Calculated properties

We ran r2SCAN+U on monoclinic Cs₄FeMo₃O₁₂ in No. 9 and found that its V/N is 20.9 Å3/atom.

We ran r2SCAN meta-GGA on Ho3ScO6 in R-3 and found that its V/N is 13.9 Å3/atom.

We ran HSE06 hybrid DFT on orthorhombic ordered Mg₀.₇₅Cd₀.₂₅O in No. 65 and found that its calculated smallest direct band-gap energy E_g,dir is 4.26 eV, its D_calc is 5.01 g/cm³ and its signed distance to the hull of all other phases (positive above) is 76 meV/atom.

We ran r2SCAN meta-GGA on the (100) facet of orthorhombic AgMg₂InS₄ in No. 31 and found that its surface energy σ is 0.55 J m⁻².

We ran r2SCAN+D4 on rhombohedral platinum sesquisulfide in No. 166 and found that its V/N is 18.2 Å3/atom.

When tetragonal ScZr₂In in No. 139 is calculated with r2SCAN meta-GGA, the bulk modulus is 87 GPa.

We ran r2SCAN meta-GGA on hexagonal Ti₃V₂Ge₃ in No. 193 and found that its shear modulus is 90 GPa and its modulus of elasticity in tension is 224 GPa.

When monoclinic OsSbTe in No. 14 is calculated with strained cells' stresses (r2SCAN+rVV10), the longitudinal elastic constant supplied to AMSET is 260 GPa.

We ran r2SCAN meta-GGA on tetragonal ordered Hf₀.₅Zr₀.₅O₂ in No. 115 and found that its E_f is -3.73 eV atom⁻¹.

We ran r2SCAN meta-GGA on tetragonal Mn₅ZnGa₄ in No. 123 and found that its bulk modulus is 92 GPa.

We ran r2SCAN meta-GGA on the (101̄0) facet of hexagonal Sc₂MgN in No. 194 and found that its surface energy σ is 1.20 J m⁻².

When weberite-type calcium pyroantimonate is calculated with r2SCAN+rVV10, harmonic, the lowest zone-centre optical mode frequency calculated with r2SCAN (negative if imaginary) is 86 1/cm, the r2SCAN maximum zone-center phonon frequency without the nonanalytic correction is 849 1/cm, the softest cell-doubling zone-boundary phonon in r2SCAN (imaginary frequencies given as negative) is 58 1/cm, the r²SCAN minimum phonon frequency (negative if imaginary, otherwise set to 0) is 0 1/cm, the phonon cutoff frequency from r2SCAN is 864 1/cm and the mean vibrational frequency from the r²SCAN functional is 370 1/cm.